We ran r²SCAN+rVV10 on NaSr$_{2}$Zr$_{5}$Zn$_{14}$ in R3m, rhombohedral and found that its mean atomic volume is 20.2 Å3/atom.
When PbBi$_{2}$O$_{4}$ in Cmcm, orthorhombic is calculated with optB86b-vdW, the E$_{form}$ is -1.23 eV/atom.
We ran HSE06+D3 on LuBiO$_{4}$ in P4/nbm, tetragonal and found that its mean atomic volume is 12.3 Å3/atom.
We ran r2SCAN meta-GGA on Sc3AlO6 in R-3 and found that its magnetic moment per atom is 0.00 Bohr magnetons per atom.
We ran a learned potential, on a structure that the potential relaxed and DFT didn't on Ag$_{3}$Ta$_{4}$Se$_{9}$ in P3m1, trigonal and found that its mean atomic volume of the structure optimised with a machine-learned potential and not with DFT is 24.24 Å3/atom, its formation energy from a machine-learning potential on its own relaxed structure without DFT relaxation is -0.589 eV/atom and its ΔE$_{MLIP}$ vs. competing phases (MLIP-relaxed, not DFT-relaxed) is 148 meV per atom.
When LaPrHo$_{2}$Sb$_{2}$Se$_{2}$ in I4/mmm, tetragonal is calculated with r2SCAN meta-GGA, the mean atomic volume is 28.8 Å3/atom.
When K2VMo7S16 in P1 is calculated with r2SCAN meta-GGA, the shear modulus μ is 20 GPa and the Young's modulus of elasticity is 50 GPa.
We ran r²SCAN's harmonic phonons, and in part a learned potential's expansion of a structure that it relaxed and DFT didn't on 2H-zinc sulfide and found that its zero-point renormalization of the band gap (r2SCAN phonons) is -130 meV, its zero-point plus thermal band-gap renormalisation at room temperature (r²SCAN phonons) is -241 meV and its slope of E$_{g}$(T) near 300 K with phonons from r2SCAN is -0.569 meV/K.
When Sc$_{2}$MgN in R-3m, rhombohedral is calculated with r2SCAN meta-GGA (remark: the magnetic order is undecided), the magnetic moment per atom is 0.00 Bohr magnetons per atom.
When CdAl$_{2}$Te$_{4}$ in Pmn2$_{1}$, orthorhombic (carriers: holes) is calculated with HSE06 with spin-orbit coupling where it matters, averaged at 300 K, over all directions, the direction-averaged hole mass from HSE06 is 0.47 m_0.
We ran r2SCAN meta-GGA on Sr$_{12}$Al$_{14}$O$_{32}$Te (100) in I-4, tetragonal and found that its surface energy per unit area is 1.08 J m⁻².
We ran r2SCAN meta-GGA on LiHoS2 in R-3m and found that its shear modulus μ is 32 GPa and its Young's modulus of elasticity is 81 GPa.